Simulation summary

Crystal & Space group & System & Functional & Remark & Result \\
\hline
RbFePBr & Cc & +2% [001] uniaxial strain & PBE & doubtful & atomic volume 29 Å³/atom \\
CoCuAl₂ & P4/mmm & - & PET-OMat-S (machine-learned potential) & without LO-TO splitting & maximum zone-center phonon frequency (no LO-TO splitting) 356 cm-1 \\